DFT (PBEsol) predicts that ordered W₀.₅Mo₀.₅GeSi in P4mm (remark: doubtful: it includes the strain energy of another functional's geometry) has a formation energy of -0.30 eV per atom. PBE+D3(BJ) gives a sheet of Cu2Sb2Se5 in P-3m1 (1 layer) a formation energy of -0.10 eV per atom. PBE+D3(BJ) predicts that a sheet of HfSeTe in P3m1 (1 layer) has a formation energy of -0.95 eV per atom. DFT (r2SCAN) gives Mo₃Se₅Te in Cm (remark: doubtful: it includes the strain energy of another functional's geometry) a formation energy of -0.66 eV per atom. DFT (PBEsol) predicts that Ga2PAs in Pm has a formation energy of -0.36 eV per atom. PET-OMat-S+D3(BJ) (machine-learned potential) predicts that PbSiAs₂ in R3m has a formation energy of 0.15 eV per atom. PET-OMat-S (machine-learned potential) predicts that TiNbRuAl2 in I4mm has a formation energy of -0.40 eV per atom. DFT (PBE) predicts that CdHg5Se5S in Pm has a formation energy of -0.27 eV per atom. DFT (PBE) gives ordered Na₀.₂₅Li₀.₇₅H in Pm-3m a formation energy of -0.30 eV per atom. PBE+D3(BJ) gives TiSSe in P3m1 a formation energy of -1.27 eV per atom. DFT (PBE) predicts that L10 PtZn in P4/mmm has a formation energy of -0.55 eV per atom. DFT (PBE) gives ordered Na₀.₇₅Li₀.₂₅Br in P-43m a formation energy of -1.60 eV per atom. PBE+D3(BJ) gives alpha-cristobalite SiO₂ (remark: doubtful: it includes the strain energy of another functional's geometry) a formation energy of -2.82 eV per atom. Experiment gives SiO2 (P41212) a formation enthalpy of -3.1331 eV/atom (α-cristobalite, 298 K). PBE+D3(BJ) gives NbSn₃S₈ in P-3m1 a formation energy of -0.61 eV per atom. DFT (PBE) predicts that HfZrN2 in P4/mmm has a formation energy of -1.75 eV per atom. DFT (LDA) predicts that a freestanding sheet of CoPI in Pca2₁ (1 layer thick) (remark: doubtful: it includes the strain energy of another functional's geometry) has a formation energy of -0.22 eV per atom. DFT (PBEsol) gives PbSnCl4 in Pmn21 (remark: doubtful: it includes the strain energy of another functional's geometry) a formation energy of -1.11 eV per atom. LAK gives ordered CdSe₀.₅Te₀.₅ in P3m1 (remark: doubtful: it includes the strain energy of another functional's geometry) a formation energy of -0.69 eV per atom. DFT (PBEsol) gives Al₂NP in R3m a formation energy of -0.67 eV per atom. DFT (LDA) gives I-Cu₂WS₄ (remark: doubtful: it includes the strain energy of another functional's geometry) a formation energy of -0.53 eV per atom. DFT (PBEsol) gives ordered Ta₀.₅Nb₀.₅Te₂Se₂ in P2 a formation energy of -0.43 eV per atom. DFT (LDA) predicts that ordered Sn₀.₇₅Ge₀.₂₅O in I4mm (remark: doubtful: it includes the strain energy of another functional's geometry) has a formation energy of -1.44 eV per atom. DFT (PBE) predicts that Ga3P2As in Imm2 has a formation energy of -0.39 eV per atom. RPBE predicts that ScInTa₂O₈ in P2 (remark: doubtful: it includes the strain energy of another functional's geometry) has a formation energy of -2.65 eV per atom.